Calculated properties

formula & symmetry & functional & result \\
\hline
orthorhombic SiC & Pbca & r2SCAN (on a learned potential's structures, which DFT didn't relax again where its forces were small, with any size correction from that potential's own relaxations) & migration energy E$_{m}$ of Cu_i along the easiest route 1.51 eV \\
(001) tetragonal Ba$_{2}$Sc$_{2}$O$_{5}$ surface & P4/mmm & DFT-PBEsol & surface energy γ 0.73 J m-2 \\
orthorhombic BaSrTiO$_{4}$ & Pnma & an optimally tuned hybrid (PBE-based) & tuned SR EXX fraction 23.5 %; spread of the Wannier function used for tuning 1.44 Å² \\
SrMgTe2 & R-3m & DD-r2SCANH with spin-orbit coupling & calculated bandgap energy 2.73 eV \\